Computed values

* DyGaH4F2 (space group I4/mmm): SevenNet-0 (machine-learned potential) minimum optical phonon frequency ω_min at the Γ point (imaginary modes negative) -362.9 cm-1
* HfMnPt2 (space group P4/mmm): MS2 magnetization M 0.7 μB/atom
* barium molybdenum tungsten oxide (BaMoWO6) (space group P-31c): PBEsol+DMFT largest persistent d-electron local moment in the paramagnet 1.707 μ_B, maximum equal-time d-shell moment 2.110 μ_B
* AlInTeS5 (space group P1): MS1 (remark: doubtful) mh* (harmonic average over directions) 1.523 m_e
* neptunium nickel silicide (NpNi2Si2) (space group I4/mmm), +1.5% biaxial strain in the (110) plane: HSE spin polarization ratio near the Fermi energy -3.25 %, highest spin moment of any atom 3.675 μ_B, E(ε) − E(0) -26.86 meV atom⁻¹, direction-averaged in-plane stress σip (positive for tension) 0.939 GPa
* hafnium nitride (Hf4N3) (space group R-3m), -3% biaxial strain in the (0001) plane: GGA-PBEsol mean atomic volume 12 A^3/atom
* PtSiS (space group Pca21): r²SCAN effective mass of electrons 0.27 m_e
* vanadium chromium carbide (V2CrC2) (space group Cmc21): SevenNet-l3i5 (machine-learned potential) enthalpy of formation -0.4 eV atom⁻¹
* CN2OSe2 (space group P212121), at 1 GPa: sX-LDA computed E_gap 1.4 eV
* Sr2InBiO2Te3 (space group Cm): r²SCAN enthalpy of formation -1.6 eV atom⁻¹
* Mn2Fe3Tl4 (space group P-3m1), at 12 GPa: PBEsol+DMFT largest persistent d-electron local moment in the paramagnet 3.260 μ_B, maximum equal-time d-shell moment 3.449 μ_B
* strontium bismuth selenide (Sr3Bi2Se6) (space group R-3m), -1.2% uniaxial strain along [1-100]: r2SCAN+D3(BJ) mean lateral strain ε_lat 0.378 %
* cadmium sulfide (CdS) (space group R3m), at 3 GPa: r²SCAN mh* (harmonic average over directions) 0.384 m_e; vs observed: CdS (P63mc) at ambient pressure: hole mass = 0.8 m_e (density-of-states)
* GaBN2 (space group P3m1): GW (G0W0@r2SCAN) computed minimum direct band gap 4.984 eV
* MgSnN2 (space group Cm): GGA-PBEsol (remark: without LO-TO splitting) highest Γ-point phonon frequency 657 cm-1
* Fe3Cu5 intermetallic (space group P2/m), at 4 GPa: GGA-PBEsol (remark: doubtful) mean atomic volume 11 A^3/atom